DFT results

When SiGe in Iba2 is calculated with PBEsol, the electronic DOS in a window of about ±0.2 eV centered on the Fermi energy is 0.201 states/eV per atom. When cubic lithium antimonide (Li3Sb) in Fm-3m is calculated with PET-OMAD-S (machine-learned potential), the K_0 is 33 GPa. We ran PBE on an ultrathin sheet of vanadium diselenide (VSe2) (in the unit cell of VS2) and found that its largest local magnetic moment (spin contribution) is 0.791 μ_B. When rhombohedral HgZn4S5 in R3m is calculated with PBEsol, the average electron effective mass is 0.14 m_0.